First-principles data

Formula & Space group & Case & Functional & Remark & Electron spin dipole-dipole part of the fine-structure parameter D [MHz] & Magnitude of the spin-spin contribution to the fine-structure parameter E [MHz] \\
\hline
C (carbon) & Fd$\bar{3}$m & substitutional magnesium dopant adjacent to a substitutional aluminum dopant, charge q = +1, electron spin 1, symmetry ≈ C_3v & hybrid DFT (HSE06) & such values missed their lab check; not corrected for spin contamination & 2424 & 0.00 \\
cubic gallium monophosphide & - & gallium vacancy adjacent to a tellurium substitutional on phosphorus, q = +1, S = 3/2, approximately C_3v symmetry & hybrid DFT (HSE06) & such values missed their lab check; the ground state is unsure; not corrected for spin contamination & 423 & 0.00 \\